DFT results

r2SCAN on r2SCAN+rVV10 geometries predicts that a surface Mo atom (bonded to 10 Mo, and to N and C of the adsorbate; 0.1 Å above the adsorbate-free surface's top heavy atom) beside reacted SiH2(NEt2)2 (split into C8H21N2Si (on Mo) and H (on Mo)) on adsorbate-free Mo (110) facet (coverage 0.65 × 10¹⁴ cm⁻²) (remark: other products may be lower) has a Bader charge of Mo (ground state) of 0.36 e and a Bader charge of Mo (with the core hole, counting its charge) of -0.10 e. r2SCAN gives the V_S–Ti_Mo center in 2H-molybdenum disulfide (2H stacking, cell parameters taken from experiment, defect charge 0) (remark: the ground state's spin is unsure) a Bader charge of Mo (mean over 2 atoms 4.0 Å from the defect's centre) of 1.23 e and a Bader charge of S (mean over 2 atoms 4.1 Å from the defect's centre) of -0.64 e. r2SCAN on r2SCAN+rVV10 geometries gives a Mo atom (bonded to 6 C) of intact adsorbed Mo(CO)6 on bare hexagonal La2O3(0001) surface (coverage 0.83 × 10¹⁴ cm⁻²) (remark: a bond of the surface opens) a Bader charge of Mo (ground state) of 1.38 e. r2SCAN on r2SCAN+rVV10 geometries gives a Mo atom (in ClMoO2; bonded to 2 O and Cl, and to O of the surface) of reacted MoO2Cl2 (split into ClMoO2 (on O and Ti) and Cl (on Ti)) on clean rutile-TiO2(110) slab (coverage 0.87 × 10¹⁴ cm⁻²) (remark: other products may be lower) a Bader charge of Mo (ground state) of 2.56 e. r2SCAN predicts that vacancy-mediated migration of molybdenum in palladium silicide (space group P-62m) (replacing palladium, with a palladium-site vacancy as its partner) has a Bader charge of Mo (in the lowest state) of 0.62 e, a magnetic moment of Mo (in the lowest state) of 0 μB, a relaxation volume (in the lowest state) of -5.4 Å³, a shortest Mo-Si distance (in the lowest state) of 2.55 Å and a shortest Mo-Pd distance (in the lowest state) of 2.82 Å.